Calculated properties

[DFT-r2SCAN] near-interface V_O–N defect in the a-Al2O3/β-Ga2O3(-201) stack, 0.7 Å into the amorphous Al2O3 from interface 2 (remark: one site in one model; a lower structure may be missing; not checked against measurements): passivation reaction energy (negative if exothermic) exchanging atoms with N2 molecules (Fermi level at mid-gap of β-Ga2O3) = 2.15 eV, passivation reaction energy (negative if exothermic) from NH3, releasing 3/2 H2 (Fermi level at mid-gap of β-Ga2O3) = 3.14 eV
[HISS] N-decorated O vacancy close to the interface of Al2O3 on Ge(001), 0.4 Å into the amorphous Al2O3 from interface 1, the upper (001) face of Ge against Al2O3 (remark: one site in one model; not checked against measurements): passivation reaction energy (negative if exothermic) exchanging atoms with N2 molecules (Fermi level at mid-gap of Ge) = -0.08 eV, passivation reaction energy (negative if exothermic) from NH3, releasing 3/2 H2 (Fermi level at mid-gap of Ge) = 1.14 eV
[DFT-HSE06] near-interfacial V_O defect with one N atom added, a-SiO2 on a-InGaZnO4, model #2, 2.3 Å into the amorphous InGaZnO4 from interface 1 (remark: one site in one model; the defect moves or rebonds away from this site; an unsure charge correction; a lower structure may be missing; not checked against measurements): passivation reaction energy (negative if exothermic) exchanging atoms with N2 molecules (Fermi level at mid-gap of amorphous InGaZnO4) = 1.63 eV, passivation reaction energy (negative if exothermic) from NH3, releasing 3/2 H2 (Fermi level at mid-gap of amorphous InGaZnO4) = 2.74 eV
[DFT-r2SCAN] O vacancy with added N near the amorphous ZrO2/amorphous Al2O3 interface, 0.1 Å into the amorphous Al2O3 from interface 1 (remark: one site in one model; the defect moves or rebonds away from this site; a lower structure may be missing; includes a wider rearrangement of the stack; not checked against measurements): passivation reaction energy (negative if exothermic) exchanging atoms with N2 molecules (Fermi level at mid-gap of amorphous ZrO2) = 1.97 eV, passivation reaction energy (negative if exothermic) from NH3, releasing 3/2 H2 (Fermi level at mid-gap of amorphous ZrO2) = 2.96 eV
[DFT-HSE06] an O vacancy with added N near the interface of Al2O3 on 4H-SiC(0001), 0.8 Å into the amorphous Al2O3 from interface 1, the Si face, (0001), of 4H-SiC against Al2O3 (remark: one site in one model; includes a wider rearrangement of the stack; not checked against measurements): passivation reaction energy (negative if exothermic) exchanging atoms with N2 molecules (Fermi level at mid-gap of 4H-SiC) = -1.41 eV, passivation reaction energy (negative if exothermic) from NH3, releasing 3/2 H2 (Fermi level at mid-gap of 4H-SiC) = -0.30 eV